{"formula": "zinc-blende ZnSe", "sg": "F-43m", "case": "vacancy of Se next to interstitial H, charge -1, C2v symmetry, local vibrational mode: the 2nd highest of 3, a bend or wag of H across its bonds to Zn and Zn", "xc": "HSE06 at r2SCAN's lattice", "remark": "the cell may be too small", "harmonic frequency calculated in the 64-atom host supercell with one k-point [1/cm]": 648}
{"formula": "oxygen ingress at the stepped (211) face of rhodium", "case": "5.6 O/nm² (4/cell), weakest-bound adatom, surface → subsurface (≤ 2.15 Å deep), most stable site of each, rest on the surface", "xc": "RPBE on rescaled rev-vdW-DF2 geometries", "remark": "not checked against measurements", "overall electronic energy barrier (w/o ZPVE) [eV]": 2.38}
{"formula": "ZnTe (F-43m) at a substitutional As doping level of 5.6×10²⁰ cm⁻³ (Te-site dopant fraction x = 3.12%)", "case": "neutral dopant in a periodic supercell, lattice parameters fixed at undoped r2SCAN+rVV10 values, -43m site symmetry", "xc": "DFT-r2SCAN", "remark": "not checked against measurements", "average As nearest-neighbor distance [Å]": 2.400, "off-centre displacement of arsenic [Å]": 0.00, "⟨dNN⟩ of the replaced atom in the pure host [Å]": 2.633}
{"formula": "freestanding (112)-oriented tetragonal Hf0.5Zr0.5O2 (P42/nmc) thin film with a thickness of 8 cation layers", "case": "hkl relative to a 3.6 Å × 3.6 Å × 5.2 Å cell, alternating Hf and Zr cation planes, each surface covered with 3 HCl per 37 Å² cell", "xc": "r2SCAN+rVV10", "remark": "not checked against measurements; it may have no barrier to the lower form; only metastable", "magnitude of the in-plane relative cation–anion displacement in the middle of the slab [Å]": 0.080, "size of the out-of-plane polar shift between the cation and anion sublattices in the middle of the film [Å]": 0.012}
{"formula": "H-saturated Si(001)-(2×1) surface", "case": "reaction GeH3SiH3(g) + H* → SiH3* + GeH4(g) (exchange with a surface group; the molecule's Si atom gives one of its own H atoms to the leaving group, and takes the surface's) at a surface Si atom, 2.36 nm² supercell", "xc": "transition-state theory on HSE06-D3(BJ)//r2SCAN+rVV10 with a ωB97M-V cluster correction", "remark": "not checked against measurements; a lower path may exist", "decadic logarithm of the rate of passage over the barrier (s⁻¹ per empty site) starting from gas at 1 Torr and 400 °C": -10.2, "decadic logarithm of the rate of passage over the barrier (s⁻¹ per empty site) starting from gas at 1 Torr and 600 °C": -7.2, "decadic logarithm of the rate of passage over the barrier (s⁻¹ per empty site) starting from gas at 1 Torr and 800 °C": -5.3, "decadic logarithm of the rate of passage over the barrier (s⁻¹ per empty site) starting from gas at 1 Torr and 1000 °C": -4.0, "decadic logarithm of the unimolecular rate constant (s⁻¹) for reaction of the adsorbed complex at 400 °C": -2.8, "decadic logarithm of the unimolecular rate constant (s⁻¹) for reaction of the adsorbed complex at 600 °C": 0.9}
{"formula": "interstitial molecular O2 in low-density amorphous InGaZnO4 (ρ = 4.75 g/cm³)", "case": "Fermi level at the CBM, referenced to gas-phase O2", "xc": "DFT-r2SCAN", "remark": "a learned potential made the glass; not checked against measurements, and a related check on crystals missed; without dispersion", "site-to-site standard deviation of the formation energy E_f in the 0 charge state (sites beside voids) [eV]": 0.02, "site-to-site standard deviation of the formation energy E_f in the -1 charge state (sites beside voids) [eV]": 0.20, "site-to-site standard deviation of the formation energy E_f in the -2 charge state (sites beside voids) [eV]": 0.32}
{"formula": "extra Ni atom in ordinary-density amorphous SiO2 built by bond switching", "case": "EF − E_VBM = Eg/2", "xc": "DFT-r2SCAN", "remark": "not checked against measurements; the glass is a bond-switching model", "thermodynamically stable charge state [e]": 1}
{"formula": "α-quartz SiO2(10-10) with 7.6 vicinal silanols per nm², after adsorbing 3.1 HF per nm²", "case": "1.31 nm² cell", "xc": "r2SCAN+rVV10", "valence band maximum of the slab's upper half relative to vacuum [eV]": -7.91, "lowest unoccupied eigenvalue of the upper half of the slab, aligned to the vacuum level [eV]": -1.16}
{"formula": "In on Hf's site near the interface of amorphous HfO2 on amorphous In3GaZn2O8", "case": "2.1 Å into the amorphous HfO2 from interface 2, at a site bonded to 7 O", "xc": "DFT-HSE06", "remark": "one site in one model; involves a charge at which the stack's own anions bond to each other; this method missed its lab check", "effective correlation energy U_eff at charge state 0 [eV]": -0.96}
{"formula": "Be-substituted Si3Ge (P-4m2, 6.25% of Ge atoms replaced, dopant density 7.5×10²⁰ cm⁻³)", "case": "chemically ordered alloy, periodic neutral impurities, r2SCAN lattice of the undoped host, spin-orbit coupling neglected", "xc": "DFT-r2SCAN", "remark": "the same calculation in HSE06 missed its lab check", "calculated doping-induced band gap change between the host-like band edges [eV]": -0.063}
{"formula": "aqueous-phase Si–O bond cleavage by H2O, aided by H3PO4, in the SiO_xN_y model cluster Si(NH2)(OH)2-OSiH3", "case": "microsolvated by 3 extra waters, 1 mol/L etchant, associative route", "xc": "ωB97M-V/SMD//B3LYP-D4", "remark": "this method missed its lab check; no saddle was found, so a constrained structure stands in for it", "Gibbs free energy change from the isolated reactants to the third transition state (coupled Si-O cleavage and H transfer) at 25 °C [kJ/mol]": 32.6}
{"formula": "2H-tungsten diselenide", "case": "Nb atom occupying a W lattice site complexed with an O atom occupying a Se lattice site, 2H polytype, at the measured lattice, charge -1, atom: O with 2 W at 2.06 Å and 1 Nb at 2.11 Å, part of the defect", "xc": "HSE06 ΔSCF on r2SCAN geometries", "remark": "such values missed their lab check", "O 1s XPS chemical shift vs. O on the Se site (q = 0) [eV]": -0.67}
{"formula": "gas-phase ligand exchange MoO2(acac)2 + BCl3 → MoO2(acac)Cl + BCl2OC(CH3)(CHC(CH3)(O))", "case": "acac: acetylacetonate", "xc": "transition-state theory with Eckart tunneling on r2SCAN-D4//ωB97X-D3(BJ)", "remark": "not checked against measurements; part of the path wasn't followed, so the barrier may be higher", "log10 k at 100 °C (high-pressure limit, k in cm³ molecule⁻¹ s⁻¹)": -20.5, "log10 k at 200 °C (high-pressure limit, k in cm³ molecule⁻¹ s⁻¹)": -19.4, "log10 k at 300 °C (high-pressure limit, k in cm³ molecule⁻¹ s⁻¹)": -18.7, "log10 k at 400 °C (high-pressure limit, k in cm³ molecule⁻¹ s⁻¹)": -18.2}
{"formula": "amorphous GaZnO_x (Ga/Zn = 5/1)", "case": "hydroxyl's O at an O vacancy holding two H (charge +2)", "xc": "r2SCAN ΔSCF", "remark": "a learned potential made the glass", "1-sigma scatter of the oxygen 1s core-electron binding energy shift (ΔCEBE) across 8 sites [eV]": 0.47}
{"formula": "amorphous InGaO_x (In/Ga = 1/5)", "case": "O atom (bonded to 1 In and 2 Ga at 1.84 to 2.14 Å) (the higher in coupling of 2 such), melt-quench model no. 3, without defects", "xc": "LAK on r2SCAN geometries", "remark": "such values missed their lab check; a learned potential made the glass", "¹⁷O quadrupolar coupling constant C_Q [MHz]": 5.49}
{"formula": "m-hafnium oxide", "case": "Zr atom occupying a Hf lattice site complexed with Cu at an interstitial site, charge state +1", "xc": "DFT-r2SCAN", "Bader effective charge of an individual Hf atom at a distance of 3.1 Å from the defect center [e]": 2.66, "Bader effective charge of an individual O atom at a distance of 3.1 Å from the defect center [e]": -1.35, "Bader effective charge of an individual Hf atom at a distance of 3.2 Å from the defect center [e]": 2.62, "Bader effective charge of an individual O atom at a distance of 3.2 Å from the defect center [e]": -1.35, "Bader effective charge of an individual Hf atom at a distance of 3.3 Å from the defect center [e]": 2.60, "Bader effective charge of an individual O atom at a distance of 3.6 Å from the defect center [e]": -1.36}
{"formula": "TiCpCl3 adsorbed on Al-terminated Al3Ti(110) precovered with 17.1 H per nm²", "case": "surface cell area 1.4 nm²", "xc": "optB88-vdW//rev-vdW-DF2", "remark": "the same calculation in rev-vdW-DF2 missed its lab check on clean surfaces; the layer rearranges into a higher form than its reference, and a lower one may exist; the search may have missed a lower arrangement of the layer", "ΔE_ads (negative for stable adsorption) [eV]": -1.24, "adsorption energy penalty vs. the clean surface (positive = weaker binding) [eV]": -0.18}
{"formula": "single Ga atom on free-standing ML 1T-PtSe2 with a top-bottom Se vacancy pair at the shortest possible separation", "xc": "r2SCAN+rVV10", "remark": "this method missed its lab check; may not be converged", "E_sheet + E_free atom − E_sheet+atom at the most stable site [eV]": 4.26, "transition-state energy for penetration relative to the free atom [eV]": -3.25, "formation energy at the most stable site, referenced to bulk Ga [eV]": -1.23, "energy change on moving one Ga atom from the bulk to the transition state for crossing the sheet [eV]": -0.22, "energy at the most stable site relative to an adatom on the pristine sheet [eV]": -2.50, "energy of the penetration transition state referenced to the adatom on the pristine sheet [eV]": -1.49}
{"formula": "Si-C cleavage by F⁻(aq) in SiF3-CH2CH2SiH3 (cluster model for SiC or SiCO)", "case": "1 M etchant, 3 more waters treated explicitly, associative channel, distinct from the lowest-lying path found", "xc": "ωB97M-V/C-PCM//B3LYP-D4", "remark": "this method missed its lab check", "Gibbs free energy barrier at 25 °C (largest rise from the reactants or any preceding minimum) [kJ/mol]": 139.6}
{"formula": "Si DB backed by three C atoms near the interface of SiO2 with the polar faces of 4H-SiC, interface model 3", "case": "0.6 Å into the 4H-SiC from interface 1, the Si face, (0001), of 4H-SiC against SiO2, total charge 0, reaction: Si• + HCl → Si-Cl + H", "xc": "DFT-r2SCAN", "remark": "one path at one site in one model; the released atom ends up bonded, not free; only H's modes are counted, with one too many at the saddle; not checked against measurements", "zero-point energy contribution to the forward reaction barrier for hydrogen (¹H) [eV]": 0.004, "ZPE correction to the forward barrier (D) [eV]": 0.003, "change in reverse barrier height due to zero-point energy, H case [eV]": -0.067, "ZPVE correction to the reverse reaction barrier with D [eV]": -0.047, "ZPE correction to the reaction energy (H) [eV]": 0.071, "ZPE correction to ΔE_rxn with D in place of H [eV]": 0.050}
{"formula": "a-Al2O3 on a-InGa3Zn2O8", "case": "interstitial O (charge -2; 0.8 Å into the amorphous InGa3Zn2O8 from the interface; nearest its centre are O at 0.0 Å, Al at 1.8 Å and Ga at 2.0 Å) in a stack", "xc": "PBEsol on HSE06 geometries", "remark": "atoms' shifts narrowly missed their lab check; one small model of the interface; includes a wider rearrangement of the stack; atoms move off their sites", "defect-induced initial-state O 1s binding-energy shift for one atom 3.0 Å from the defect center (higher-valued of 2 site types at that distance) [eV]": -0.30, "defect-induced O 1s BE shift in the initial-state approximation (one atom, 3.1 Å from the defect center) [eV]": -0.27, "defect-induced O 1s BE shift in the initial-state approximation (one atom, 3.3 Å from the defect center) [eV]": -0.49, "defect-induced Al 2p BE shift in the initial-state approximation (one atom, 3.5 Å from the defect center) [eV]": -0.42}
{"formula": "cleavage of the Si–N bond in the silicon nitride model cluster Si(NHSiH3)F2-NHSiH3 by aqueous OH⁻ in the presence of N(CH3)4⁺", "case": "associative mechanism, 3 additional explicit waters, preformed etchant complex at 1 mol/L", "xc": "ωB97M-V/SMD//B3LYP-D4", "remark": "this method missed its lab check; in ωB97M-V/SMD it lies below a neighboring minimum, so is no barrier from that side", "Gibbs free energy change from the isolated reactants to the third transition state (coupled Si-N cleavage and H transfer) at 25 °C [kJ/mol]": -8.9}
{"formula": "Al(N(CH3)2)2(Me-amd) adsorbed on Al/Ru-terminated RuAl(110)", "case": "Me-amd: N,N'-dimethylacetamidinate", "xc": "rev-vdW-DF2", "change in zero-point energy upon adsorption [eV]": 0.02, "q_ads (Bader) [e]": 0.14, "ΔΦ_ads at an area of 1.77 nm² per adsorbate [eV]": -1.21, "highest harmonic vibrational frequency of the adsorbate [1/cm]": 3074}
{"formula": "cleavage of AlH(CH3)I* into AlH(CH3)* and I* on Al/Cu-terminated η2-CuAl(001) (setting with b shortest and a longest)", "xc": "rev-vdW-DF2", "remark": "this method puts whole depositions too far uphill", "reaction energy relative to isolated adsorbed species, without coadsorbate interactions [eV]": -0.08}
{"formula": "an O vacancy near the interface of monoclinic HfO2(001) on amorphous SiO2", "case": "0.8 Å into the monoclinic HfO2 from interface 2, at a site bonded to 2 Hf", "xc": "DFT-r2SCAN", "remark": "one site in one model; a lower state of another sort isn't counted; the same calculation in HSE06 missed its lab check", "effective correlation energy U_eff at charge state +1 [eV]": 0.62}
{"formula": "Si0.5Ge0.5(100)-(2×1):F (one F per dimer atom)", "case": "etch step F2(g) → F (on a further Ge) + F (on the site's neighbour Ge and a further Si), with the surface's Ge-Si parted (the first reaction of F2 near the Ge-Ge back bond of (*Ge)(*Si)(*SiF)GeF), near the site: one Ge that starts bonded to Si at 2.37, Ge at 2.43, Ge at 2.45 and Ge at 2.45 Å, 1.22 nm² cell", "xc": "r2SCAN+rVV10", "remark": "this method missed its lab check on barriers; another bond may react more easily; no saddle was found; one random arrangement of the alloy; the barrier from the intact adsorbed state is unknown", "activation barrier with respect to the path's initial configuration [eV]": 0.00}
{"formula": "interstitial Zn near the interface of a-SiO2 on a-InGaZnO4 (interface model 2)", "case": "0.7 Å from interface 1 in a-SiO2, bonded to 4 O for q = +2 and to 4 O for q = 0", "xc": "DFT-r2SCAN", "remark": "one site in one model; one charge is only metastable; includes a wider rearrangement of the stack; not converged with the cell's size; the same calculation in HSE06 missed its lab check", "thermodynamic charge-state transition energy (+2/+1) measured from the valence band top of amorphous InGaZnO4 [eV]": 1.74}
{"formula": "bixbyite yttrium oxide", "case": "Si atom occupying an Y lattice site complexed with H at an interstitial site, charge +1, spin 1/2, on the Y site with 6 O at a mean 2.28 Å, about C1 symmetry, nucleus: O with 1 Si at 1.67 Å and 3 Y at 2.36 to 2.54 Å, 1.67 Å from the atom with the most spin", "xc": "r2SCAN on HSE06 geometries", "remark": "this charge is never the stable one; in a test radical the isotropic part was over 25% off the all-electron value", "a_iso(¹⁷O) [MHz]": -55.3, "anisotropic ¹⁷O hyperfine coupling constant b (A∥ = a + 2b) [MHz]": -10.6}
{"formula": "single W adatom at an A step (with a square microfacet) of Re(0001)", "xc": "transition-state theory on RPBE with r2SCAN+rVV10's prefactor", "remark": "the same calculation in r2SCAN+rVV10 missed its lab check on barriers", "hopping rate per path for step descent at 25 °C [s⁻¹]": 4.2e-11, "hopping rate per path for step descent at 100 °C [s⁻¹]": 1.7e-06, "hopping rate per path for step descent at 250 °C [s⁻¹]": 0.29, "hopping rate per path for step descent at 400 °C [s⁻¹]": 230}
{"formula": "HfC (hafnium carbide)", "sg": "Fm-3m", "case": "Na atom occupying a Hf lattice site", "xc": "PBEsol on r2SCAN geometries", "remark": "not checked against measurements", "solution energy of Na relative to bulk Na and bulk Hf [eV]": 7.50}
{"formula": "alpha-quartz GeO2", "sg": "P3121", "case": "F on O's site next to a vacancy of Ge, charge 0, spin 1/2, about C1 symmetry, nucleus: F with 1 Ge at 1.71 Å, part of the defect, 2.91 Å from the atom with the most spin", "xc": "DD-PBE0 on HSE06 geometries", "isotropic part of the fluorine-19 hyperfine coupling [MHz]": -1.04, "¹⁹F dipolar hyperfine coupling T (A∥ = A_iso + 2T) [MHz]": 2.89, "N↑ − N↓ in the atom's Voronoi cell [electrons]": 0.000}
{"formula": "gas-phase reaction Ru(C2H5)Cp(CO)2 + Si(NH2)(OSiH3)3 → Ru(NHSi(OSiH3)3)Cp(CO)2 + C2H6", "case": "second reactant: a molecular model of an amino group on oxide; surface modeled: silicon oxynitride", "xc": "ωB97M-V//ωB97X-D3(BJ)", "remark": "not checked against measurements", "TS enthalpy at 298 K relative to separated reactants (singlet pathway, step 3 of 3) [kJ/mol]": 30.0}